First-principles data

When TaBiSrO6 (P-31c) is calculated with hybrid DFT (HSE06), the computed lowest direct bandgap is 3.19 eV, the computed band gap in the presence of spin-orbit coupling is 3.13 eV and the computed E_g^dir (with SOC) is 3.21 eV. We ran DFT (r2SCAN) on Pb2Cd3Se4O12I2 (P2/c) and found that its energy separation between the two highest valence bands is 0.00 eV.